DFT results

When Cl-doped cubic SrTiO₃ (Pm-3m) with 1.23% of the O sites substituted (6.2×10²⁰ cm⁻³) (neutral dopants in a periodic supercell, undoped r2SCAN lattice parameters, without SOC) is calculated with TASK on r²SCAN geometries (remark: not checked against measurements; forms that distort the whole host were lower), the impurity potential seen by electrons 0.04 eV from EC at a crystal momentum transfer of 0.54 Å⁻¹ (rms matrix element × V_cell) is 15 eV Å³.

We ran TASK on r²SCAN geometries on C2/m β-Ga₂O₃ with 1.67% Ce substitution on the Ga sublattice (6.3×10²⁰ dopants/cm³) (neutral dopant in a periodic supercell, site coordinated by 6 O, undoped r2SCAN lattice parameters, without SOC) (remark: not checked against measurements; dopant states pin the Fermi level, so the carrier count is an estimate) and found that its impurity potential seen by electrons 0.92 eV from EC at a crystal momentum transfer of 0.56 Å⁻¹ (rms matrix element × V_cell) is 33 eV Å³.

We ran r2SCAN on wurtzite CdS (P63mc) with I on 1.39% of the S sites (2.8×10²⁰ cm⁻³) (periodic array of neutral dopants, at the undoped r2SCAN+rVV10 lattice, no spin-orbit coupling) (remark: not checked against measurements) and found that its impurity potential seen by electrons 0.46 eV from EC at a crystal momentum transfer of 0.31 Å⁻¹ (rms matrix element × V_cell) is 110 eV Å³.

When Ge-site-doped SiGe (F-43m) with 7.3×10²⁰ O atoms per cm³ (3.12% of that sublattice) (ordered alloy, periodic array of neutral dopants, at the undoped r2SCAN lattice, site symmetry mm2, no spin-orbit coupling) is calculated with HSE06 on r²SCAN geometries (remark: not checked against measurements), the impurity potential seen by electrons 0.04 eV from EC at a crystal momentum transfer of 0.57 Å⁻¹ (rms matrix element × V_cell) is 12 eV Å³.

When the P6₃mc phase of GaN with 1.39% of its nitrogen atoms replaced by bismuth (6.1×10²⁰ cm⁻³) (neutral dopants in a periodic supercell, undoped r2SCAN lattice parameters, without SOC) is calculated with TASK on r²SCAN geometries (remark: not checked against measurements), the impurity potential seen by electrons 0.65 eV from EC at a crystal momentum transfer of 0.40 Å⁻¹ (rms matrix element × V_cell) is 72 eV Å³.

We ran LAK on r²SCAN geometries on 4H-SiC (P63mc) with a substitutional Pb concentration of 1.3×10²¹/cm³ (2.78% of Si lattice sites) (r2SCAN cell dimensions of the dopant-free crystal, periodic neutral dopants, h site 4-fold coordinated by C, local point group 3m, spin-orbit effects excluded) (remark: not checked against measurements; another form is close in energy, and other methods may prefer it) and found that its impurity potential seen by electrons 0.40 eV from EC at a crystal momentum transfer of 0.79 Å⁻¹ (rms matrix element × V_cell) is 17 eV Å³.

We ran HSE06 on r²SCAN geometries on Cd-site-doped CdTe (F-43m) with 9.0×10²⁰ Al atoms per cm³ (6.25% of that sublattice) (periodically arranged neutral impurities, cell dimensions from r2SCAN+rVV10 for the undoped crystal, no spin-orbit interaction) (remark: not checked against measurements) and found that its impurity potential seen by electrons 1.06 eV from EC at a crystal momentum transfer of 0.96 Å⁻¹ (rms matrix element × V_cell) is 48 eV Å³.

We ran HSE06 on r²SCAN geometries on Sc-substituted InGaZnO₄ (R3m, 11.1% of the Zn sublattice, 1.4×10²¹ cm⁻³) (gallium and zinc occupying different crystal layers, neutral dopant superlattice, r2SCAN cell parameters of the undoped host, SOC excluded) (remark: not checked against measurements) and found that its impurity potential seen by electrons 1.51 eV from EC at a crystal momentum transfer of 0.73 Å⁻¹ (rms matrix element × V_cell) is 12 eV Å³.

When c-Si (Fd-3m) at a substitutional O doping level of 3.9×10²⁰ cm⁻³ (atomic fraction 0.781%) (non-SOC calculation, ordered array of charge-neutral dopants, local symmetry C2v, undoped lattice constants from r2SCAN) is calculated with r2SCAN (remark: not checked against measurements), the impurity potential seen by electrons 0.04 eV from EC at a crystal momentum transfer of 0.58 Å⁻¹ (rms matrix element × V_cell) is 70 eV Å³.

When cubic SrTiO₃ (Pm-3m) containing 1.0×10²¹ cm⁻³ substitutional Nb on Ti sites (6.25% site fraction) (neutral dopants in a periodic supercell, undoped r2SCAN lattice parameters, without SOC) is calculated with LAK on r²SCAN geometries (remark: not checked against measurements; forms that distort the whole host were lower), the impurity potential seen by electrons 0.09 eV from EC at a crystal momentum transfer of 0.80 Å⁻¹ (rms matrix element × V_cell) is 25 eV Å³.

We ran LAK on r²SCAN geometries on the P6₃mc phase of GaN with 1.39% of its nitrogen atoms replaced by antimony (6.1×10²⁰ cm⁻³) (neutral dopants in a periodic supercell, undoped r2SCAN lattice parameters, without SOC) (remark: not checked against measurements) and found that its impurity potential seen by electrons 0.65 eV from EC at a crystal momentum transfer of 0.40 Å⁻¹ (rms matrix element × V_cell) is 51 eV Å³.

When 2H-MoS₂ (P63/mmc) containing 2.3×10²¹ cm⁻³ substitutional Te_S defects (6.25% of S sites) (bulk layered structure, periodically repeated neutral impurities, r2SCAN+rVV10 lattice of the pure host, spin-orbit coupling not included) is calculated with r²SCAN on r²SCAN+rVV10 geometries (remark: not checked against measurements), the impurity potential seen by electrons 0.02 eV from EC at a crystal momentum transfer of 1.14 Å⁻¹ (rms matrix element × V_cell) is 15 eV Å³.

We ran r2SCAN on cubic SrTiO3 (Pm-3m) with Sn on 6.25% of the Ti sites (1.0×10²¹ cm⁻³) (periodic array of neutral dopants, at the undoped r2SCAN lattice, no spin-orbit coupling) (remark: not checked against measurements; forms that distort the whole host were lower) and found that its impurity potential seen by electrons 0.09 eV from EC at a crystal momentum transfer of 0.80 Å⁻¹ (rms matrix element × V_cell) is 120 eV Å³.

When S-doped 2H-MoTe₂ (P63/mmc) with 1% of Te sites substituted (2.6×10²⁰ cm⁻³) (bulk layered structure, periodically repeated neutral impurities, r2SCAN+rVV10 lattice of the pure host, spin-orbit coupling not included) is calculated with LAK on r²SCAN+rVV10 geometries (remark: not checked against measurements), the impurity potential seen by electrons 0.00 eV from EC at a crystal momentum transfer of 0.71 Å⁻¹ (rms matrix element × V_cell) is 18 eV Å³.

We ran HSE06 on r²SCAN geometries on BAs (F-43m) with a substitutional silicon concentration of 1.1×10²¹ cm⁻³ (3.12% of the boron sublattice) (neutral dopants in a periodic supercell, undoped r2SCAN lattice parameters, without SOC) (remark: not checked against measurements) and found that its impurity potential seen by electrons 0.01 eV from EC at a crystal momentum transfer of 0.66 Å⁻¹ (rms matrix element × V_cell) is 18 eV Å³.

When Sn-doped anatase TiO₂ (I41/amd) with 6.25% of the Ti sites substituted (1.8×10²¹ cm⁻³) (neutral dopants in a periodic supercell, undoped r2SCAN lattice parameters, without SOC) is calculated with HSE06 on r²SCAN geometries (remark: not checked against measurements), the impurity potential seen by electrons 0.12 eV from EC at a crystal momentum transfer of 0.66 Å⁻¹ (rms matrix element × V_cell) is 61 eV Å³.

We ran r2SCAN on GaP (F-43m) with In on 3.12% of the Ga sites (7.7×10²⁰ cm⁻³) (periodic array of neutral dopants, at the undoped r2SCAN lattice, no spin-orbit coupling) (remark: not checked against measurements) and found that its impurity potential seen by electrons 0.03 eV from EC at a crystal momentum transfer of 1.15 Å⁻¹ (rms matrix element × V_cell) is 8 eV Å³.

When GaAs (F-43m) with B on 1.56% of the Ga sites (3.4×10²⁰ cm⁻³) (periodic array of neutral dopants, at the undoped r2SCAN lattice, no spin-orbit coupling) is calculated with r2SCAN (remark: not checked against measurements), the impurity potential seen by electrons 0.43 eV from EC at a crystal momentum transfer of 0.96 Å⁻¹ (rms matrix element × V_cell) is 100 eV Å³.

We ran LAK on r²SCAN geometries on Zn2SnO4 (P4122) with Sb on 6.25% of the Sn sites (7.7×10²⁰ cm⁻³) (periodic array of neutral dopants, at the undoped r2SCAN lattice, no spin-orbit coupling) (remark: not checked against measurements) and found that its impurity potential seen by electrons 1.11 eV from EC at a crystal momentum transfer of 0.63 Å⁻¹ (rms matrix element × V_cell) is 84 eV Å³.

When rutile GeO₂ (P42/mnm) with a 4.17% Ce fraction on the Ge sublattice (1.5×10²¹ cm⁻³) (periodic array of neutral dopants, undoped r2SCAN lattice, site symmetry mmm, no SOC) is calculated with LAK on r²SCAN geometries (remark: not checked against measurements; another form is close in energy, and other methods may prefer it), the impurity potential seen by electrons 1.54 eV from EC at a crystal momentum transfer of 0.73 Å⁻¹ (rms matrix element × V_cell) is 6 eV Å³.

When α-Ga₂O₃ (R-3c) with H/(H+O) = 2.08% (1.3×10²¹ cm⁻³) (neutral dopants in a periodic supercell, undoped r2SCAN lattice parameters, without SOC) is calculated with LAK on r²SCAN geometries (remark: not checked against measurements), the impurity potential seen by electrons 1.31 eV from EC at a crystal momentum transfer of 0.70 Å⁻¹ (rms matrix element × V_cell) is 150 eV Å³.

When As-site-doped InAs (F-43m) with 5.6×10²⁰ P atoms per cm³ (3.12% of that sublattice) (periodically arranged neutral impurities, cell dimensions from r2SCAN+rVV10 for the undoped crystal, no spin-orbit interaction) is calculated with TASK on r²SCAN geometries (remark: not checked against measurements), the impurity potential seen by electrons 1.27 eV from EC at a crystal momentum transfer of 0.90 Å⁻¹ (rms matrix element × V_cell) is 19 eV Å³.

We ran r2SCAN on orthorhombic Pmc2₁ MgZnO₂ with F at 1.3×10²¹ cm⁻³ on 3.12% of O sites (ordered alloy, periodic array of neutral dopants, site beside 2 Mg and 2 Zn, at the undoped r2SCAN lattice, site symmetry m, no spin-orbit coupling) (remark: not checked against measurements; another form is close in energy, and other methods may prefer it) and found that its impurity potential seen by electrons 1.26 eV from EC at a crystal momentum transfer of 0.74 Å⁻¹ (rms matrix element × V_cell) is 39 eV Å³.

When the P6₃mc phase of AlN with 1.39% of its aluminum atoms replaced by silicon (6.7×10²⁰ cm⁻³) (neutral dopant superlattice, lattice fixed at the undoped r2SCAN value, Cs site, without SOC) is calculated with LAK on r²SCAN geometries (remark: not checked against measurements; another form is close in energy, and other methods may prefer it), the impurity potential seen by electrons 0.50 eV from EC at a crystal momentum transfer of 0.42 Å⁻¹ (rms matrix element × V_cell) is 35 eV Å³.

We ran TASK on r²SCAN geometries on Ce-substituted InGaZnO₄ (R3m, 11.1% of the In sublattice, 1.4×10²¹ cm⁻³) (gallium and zinc occupying different crystal layers, neutral dopant superlattice, r2SCAN cell parameters of the undoped host, SOC excluded) (remark: not checked against measurements; dopant states pin the Fermi level, so the carrier count is an estimate) and found that its impurity potential seen by electrons 1.51 eV from EC at a crystal momentum transfer of 0.73 Å⁻¹ (rms matrix element × V_cell) is 39 eV Å³.

When α-Ga₂O₃ (R-3c) with F/(F+O) = 4.17% (2.6×10²¹ cm⁻³) (neutral dopants in a periodic supercell, undoped r2SCAN lattice parameters, without SOC) is calculated with LAK on r²SCAN geometries (remark: not checked against measurements), the impurity potential seen by electrons 1.91 eV from EC at a crystal momentum transfer of 0.86 Å⁻¹ (rms matrix element × V_cell) is 18 eV Å³.